## ordered Sn₀.₅Ge₀.₅S₀.₅Se₁.₅ (P3m1, No. 156), Bi atom occupying a Sn lattice site (Bi_Sn), biaxial ε_∥ = -1.6% on (0001), doping level 1/4
PBE+D3(BJ) results
lattice parameter a: 3.623 angstrom
unit-cell edge length c: 12.09 angstrom
mean dopant-site bond length (CN = 6): 2.730 angstrom
change in average atomic volume: 0.683 %